Computed values

Task: estimate the DFT-PBEsol result for AgCdCu4Se4Sn2Te4 (#111).
Answer: enthalpy of formation -0.18 eV per atom

Q: What does DFT-r2SCAN give for Cu4La9O18Pd5 (#123)?
A: The enthalpy of formation is -2.21 eV per atom.